First-principles data

Sr$_{5}$Mo$_{2}$N$_{7}$ [#2], wavelength: 450 / HSE06 with independent particles / independent-particle optical dielectric constant from the HSE06 band structure 5.38
Bi$_{2}$S$_{3}$ [#166], wavelength: 589 / HSE06 with independent particles / independent-particle optical dielectric constant from the HSE06 band structure 12.22; vs lab value: Bi2S3 (orthorhombic, Pnma): electronic permittivity 10.9
GeS$_{3}$ [#11], wavelength: 589 / HSE06 with independent particles / independent-particle optical dielectric constant from the HSE06 band structure 9.79